ZrV<sub>2</sub>S<sub>4</sub>Te<sub>2</sub> [P-3m1]
functional: rev-vdW-DF2
V/N: 22 Å³/atom

CdMgZn3O5 [P1]
functional: PBEsol
V/N: 13 Å³/atom